Calculated properties

HSE06 hybrid DFT run on Hf1 O9 Pt1 Sn1 Sr3 in P21/c finished: calculated minimum vertical gap between the valence and conduction bands = 3.01 eV